DFT results

Crystal & Symmetry & System & Method & Result & measured \\
\hline
Ga4SbAs3 & P3m1 & - & r2SCAN+rVV10 & D$_{calc}$ 5.42 g/cm³; E$_{compound}$ − E$_{competing}$ phases 43 meV atom⁻¹; energy of cohesion 3.35 eV per atom & - \\
tetragonal BN$_3$Ni$_2$Sr$_2$ & P4/mmm & - & r²SCAN & D$_{calc}$ 4.54 g/cm³; E$_{compound}$ − E$_{competing}$ phases 34 meV atom⁻¹; energy of cohesion 5.00 eV per atom; electronic DOS g(E$_F$) 0.20 per eV per atom & - \\
2H delafossite AgAlO$_2$ & - & - & r²SCAN & D$_{calc}$ 6.29 g/cm³; E$_{compound}$ − E$_{competing}$ phases -59 meV atom⁻¹; energy of cohesion 5.22 eV per atom & - \\
rhombohedral N$_7$Sn$_8$Ti$_{13}$ & R3m & - & r²SCAN & D$_{calc}$ 6.66 g/cm³; E$_{compound}$ − E$_{competing}$ phases 38 meV atom⁻¹; energy of cohesion 5.41 eV per atom; electronic DOS g(E$_F$) 0.71 per eV per atom & - \\
monoclinic HfN$_9$Zn$_3$Zr$_5$ & Cm & - & r²SCAN & D$_{calc}$ 7.23 g/cm³; E$_{compound}$ − E$_{competing}$ phases 87 meV atom⁻¹; energy of cohesion 5.92 eV per atom; electronic DOS g(E$_F$) 0.22 per eV per atom & - \\
monoclinic CoGeO$_3$ & C2/c & - & r2SCAN+U & D$_{calc}$ 5.38 g/cm³; E$_{compound}$ − E$_{competing}$ phases 12 meV atom⁻¹ & - \\
hexagonal B$_7$N$_7$S$_8$W$_4$ & P-6 & - & r²SCAN & D$_{calc}$ 5.09 g/cm³; E$_{compound}$ − E$_{competing}$ phases 20 meV atom⁻¹; energy of cohesion 6.21 eV per atom & - \\
triclinic Be$_{15}$Ge$_{15}$N$_{32}$Sn$_2$ & P1 & - & r2SCANh & D$_{calc}$ 5.21 g/cm³ & - \\
cubic Ga$_2$RuZn & Fm-3m & - & r²SCAN & D$_{calc}$ 9.01 g/cm³; energy of cohesion 3.33 eV per atom; electronic DOS g(E$_F$) 0.576 per eV per atom & - \\
In2AlAs3 & Cmc21 & - & r2SCAN+rVV10 & D$_{calc}$ 5.09 g/cm³; E$_{compound}$ − E$_{competing}$ phases 17 meV atom⁻¹; energy of cohesion 3.46 eV per atom & - \\
tetragonal CdO$_6$Ta$_2$ & P4$_2$/mnm & - & r²SCAN & D$_{calc}$ 8.48 g/cm³; E$_{compound}$ − E$_{competing}$ phases 21 meV atom⁻¹; energy of cohesion 6.51 eV per atom & - \\
monoclinic Mg$_3$O$_{16}$Pt$_4$Zn$_5$ & Cm & - & r²SCAN & D$_{calc}$ 7.69 g/cm³; E$_{compound}$ − E$_{competing}$ phases 20 meV atom⁻¹; energy of cohesion 4.40 eV per atom & - \\
rhombohedral Hf$_4$InN$_3$Sn$_2$ & R-3m & - & r²SCAN & D$_{calc}$ 11.03 g/cm³; E$_{compound}$ − E$_{competing}$ phases 48 meV atom⁻¹; energy of cohesion 6.10 eV per atom; electronic DOS g(E$_F$) 0.28 per eV per atom & - \\
cubic CaDy$_2$O$_4$ & Fd-3m & - & r2SCAN+rVV10 & D$_{calc}$ 6.50 g/cm³; E$_{compound}$ − E$_{competing}$ phases 71 meV atom⁻¹ & - \\
tetragonal Al$_2$BBe$_3$Cu$_3$Hg$_3$Te$_{12}$ & I-4 & - & r²SCAN & D$_{calc}$ 6.20 g/cm³; E$_{compound}$ − E$_{competing}$ phases 84 meV atom⁻¹; energy of cohesion 2.94 eV per atom & - \\
hexagonal IrLa$_3$Sb$_5$ & P6$_3$/mcm & - & r2SCAN+rVV10 & D$_{calc}$ 8.24 g/cm³; E$_{compound}$ − E$_{competing}$ phases 211 meV atom⁻¹; energy of cohesion 4.75 eV per atom; electronic DOS g(E$_F$) 0.44 per eV per atom & - \\
WAl3 & C2 & no spin & r²SCAN & D$_{calc}$ 7.23 g/cm³; energy of cohesion 4.76 eV per atom; electronic DOS g(E$_F$) 0.348 per eV per atom & - \\
LaCeN2 & R-3m & - & r²SCAN & D$_{calc}$ 7.35 g/cm³; E$_{compound}$ − E$_{competing}$ phases -4 meV atom⁻¹; energy of cohesion 5.99 eV per atom; electronic DOS g(E$_F$) 0.57 per eV per atom & - \\
tetragonal Hf$_2$SbSi$_2$Te & P4/nmm & - & r2SCAN+rVV10 & D$_{calc}$ 8.80 g/cm³; E$_{compound}$ − E$_{competing}$ phases 13 meV atom⁻¹; energy of cohesion 5.40 eV per atom; electronic DOS g(E$_F$) 0.19 per eV per atom & - \\
monoclinic O$_4$SbTl & P2$_1$/c & - & r²SCAN & D$_{calc}$ 8.34 g/cm³; E$_{compound}$ − E$_{competing}$ phases 6 meV atom⁻¹; energy of cohesion 3.91 eV per atom & - \\
monoclinic Al$_5$Ti$_2$W$_{11}$ & P2/m & - & r²SCAN & D$_{calc}$ 13.18 g/cm³; E$_{compound}$ − E$_{competing}$ phases 170 meV atom⁻¹; energy of cohesion 6.39 eV per atom; electronic DOS g(E$_F$) 0.71 per eV per atom & - \\
monoclinic N$_6$SrZr$_4$ & P2/m & - & r²SCAN & D$_{calc}$ 5.48 g/cm³; E$_{compound}$ − E$_{competing}$ phases 24 meV atom⁻¹; energy of cohesion 6.58 eV per atom & - \\
Li7Ag32AuF40 & P1 & - & r²SCAN & D$_{calc}$ 7.09 g/cm³; E$_{compound}$ − E$_{competing}$ phases 25 meV atom⁻¹; energy of cohesion 3.25 eV per atom & - \\
Co25Al4 & I-43m & - & r²SCAN & D$_{calc}$ 8.10 g/cm³; E$_{compound}$ − E$_{competing}$ phases 79 meV atom⁻¹; energy of cohesion 4.64 eV per atom; electronic DOS g(E$_F$) 0.94 per eV per atom & - \\
orthorhombic Ga$_2$GeLi$_2$O$_8$Ti & P222$_1$ & - & r²SCAN & D$_{calc}$ 4.86 g/cm³; E$_{compound}$ − E$_{competing}$ phases 13 meV atom⁻¹; energy of cohesion 5.24 eV per atom & - \\
trigonal Be$_3$Si$_5$Y$_2$ & P-3m1 & - & r²SCAN & D$_{calc}$ 3.32 g/cm³; E$_{compound}$ − E$_{competing}$ phases 204 meV atom⁻¹; energy of cohesion 4.55 eV per atom; electronic DOS g(E$_F$) 0.15 per eV per atom & - \\
orthorhombic Si$_4$Zr$_5$ & Pnma & - & r²SCAN & D$_{calc}$ 5.66 g/cm³; E$_{compound}$ − E$_{competing}$ phases 8 meV atom⁻¹; energy of cohesion 6.18 eV per atom; electronic DOS g(E$_F$) 0.43 per eV per atom & Si4Zr5 (P41212): density 5.682 g/cm³ (X-ray) \\
La16CuAu23Al7I & P1 & - & r²SCAN & D$_{calc}$ 10.16 g/cm³; energy of cohesion 4.43 eV per atom; electronic DOS g(E$_F$) 0.591 per eV per atom & - \\
orthorhombic CsMgPrTe$_3$ & Cmcm & - & r2SCAN+rVV10 & D$_{calc}$ 4.81 g/cm³; E$_{compound}$ − E$_{competing}$ phases 2 meV atom⁻¹ & - \\
RbNaLi6Si8O20 & P2/m & - & r2SCAN+rVV10 & D$_{calc}$ 2.53 g/cm³; E$_{compound}$ − E$_{competing}$ phases 29 meV atom⁻¹; energy of cohesion 5.79 eV per atom & - \\
trigonal ClI$_{18}$Pb$_8$Tb$_{18}$ & P-3m1 & - & r2SCAN+rVV10 & D$_{calc}$ 7.22 g/cm³; E$_{compound}$ − E$_{competing}$ phases 20 meV atom⁻¹; electronic DOS g(E$_F$) 0.19 per eV per atom & - \\
orthorhombic Hf$_2$O$_7$Tm$_2$ & Ama2 & - & HSE06 & D$_{calc}$ 9.71 g/cm³; E$_{compound}$ − E$_{competing}$ phases 50 meV atom⁻¹ & - \\